Calculated properties

Within RPBE on rescaled r2SCAN geometries, decohesion at a (111) layer of sulfur atoms substituting for copper in cubic copper in Fm$\bar{3}$m, #225 (S coverage 9.04 atoms nm⁻² or 1 per 2 primitive 1×1 cells, no net cell charge, cleavage through a 2.06 Å interlayer gap) (remark: the same calculation in r2SCAN missed its lab check) is found to have a change in the relaxed work of separation per S atom (its segregation energy from the crystal to the new surface, negative if it embrittles) of -1.11 eV and a relative change in the relaxed work of separation (from the pure crystal's) of -68.6 %.

Within PBEsol on rescaled r2SCAN geometries, decohesion at a (111) layer of sulfur atoms substituting for silicon in cubic cobalt disilicide in Fm$\bar{3}$m, #225 (fluorite-type structure, 2.05 S per nm² (1 per 4 primitive surface cells), charge-neutral cell, cleaved between atomic planes 1.53 Å apart, Si-terminated on both sides) (remark: not checked against measurements) is found to have a change in the relaxed work of separation per S atom (its segregation energy from the crystal to the new surface, negative if it embrittles) of -1.71 eV, a relative change in the relaxed work of separation (from the pure crystal's) of -16.3 % and a relaxed work of separation (both faces together) of 2.86 J/m².

Decohesion at a (100) layer of sulfur atoms substituting for nitrogen in cubic titanium nitride in Fm$\bar{3}$m, #225 (2.79 S/nm² (1 per 4 in-plane primitive cells), charge-neutral cell, cleaved between planes 2.12 Å apart, Ti and N in the outermost layer of both faces) was studied in r2SCAN+rVV10 on r2SCAN geometries (remark: not checked against measurements), where its change in the relaxed work of separation per S atom (its segregation energy from the crystal to the new surface, negative if it embrittles) equals -3.55 eV, its relative change in the relaxed work of separation (from the pure crystal's) equals -44.4 % and its relaxed work of separation (both faces together) equals 1.988 J/m².